[PBEsol] LaAu4Cd3 (P4/mmm), lattice parameters set to LaAu4Al3 values: density of states N(E) averaged over approximately E_F ± 0.2 eV = 0.466 states/eV per atom
[HSE06] Zr3TaMo8 (R3m): density of states N(E) averaged over approximately E_F ± 0.4 eV = 0.407 states/eV per atom
[HSE06] Co3Cu2AgSb6 (R-3), lattice parameters set to Co3AgPd2Sb6 values: calculated bandgap energy = 0.00 eV
[r2SCAN] Ba2HfBiO6 (P21/c), lattice parameters set to Sr2HfBiO6 values: density of states N(E) averaged over approximately E_F ± 0.4 eV = 0.190 states/eV per atom
[PET-OMat-S (machine-learned potential)] ZrTiCo2 (Fm-3m), biaxially strained by -2.4% in the (111) plane: elastic strain energy = 9.126 meV/atom, mean in-plane stress σ_∥ (positive = tensile) = -3.422 GPa
[rev-vdW-DF2+U] FeMoO4Cl (P4/nmm): max. atomic spin moment m_s = 4.222 μB
[rev-vdW-DF2] CuGaTe2 (copper gallium telluride) (Pm), biaxially strained by +1.6% in the (001) plane: mean atomic volume = 26.1 Å³/atom
[PBEsol] Sc2MoS (R-3m): mean atomic volume = 17.8 Å³/atom
[PBEsol] TiCo7 (Fm-3m), -2.25% (001) biaxial strain, out-of-plane dimension fixed: density of states N(E) averaged over approximately E_F ± 0.2 eV = 1.276 states/eV per atom, electron spin polarization in an energy window around E_F = -33.15 %, max. atomic spin moment m_s = 1.250 μB, MCA energy (positive for easy-axis anisotropy) = 0.017 meV/atom, uniaxial magnetocrystalline anisotropy constant K_u (positive for easy axis) = 0.262 MJ/m³, atomic orbital magnetic moment (most magnetic element) = 0.051 μB
[PET-OMat-S (machine-learned potential)] Cs2NaAlI6 (P-3m1): shear modulus (VRH average) = 2.85 GPa, Young's modulus (Voigt–Reuss–Hill average) = 7.35 GPa, single-crystal elastic constant C11 = 13.25 GPa, single-crystal elastic constant C12 = 4.98 GPa, single-crystal elastic constant C13 = 0.69 GPa, single-crystal elastic constant C33 = 13.64 GPa
[PBEsol] AgGaS2 (silver gallium sulfide) (R3m), lattice parameters set to AgAlS2 values: calculated direct band gap = 0.702 eV [observed: unstrained AgGaS2 (I-42d): band gap = 2.73 eV (direct)]
[GLLB-SC] BaPb2Te3 (P-3m1), biaxially strained by -0.5% in the (0001) plane: electron effective mass m* = 0.22 m_e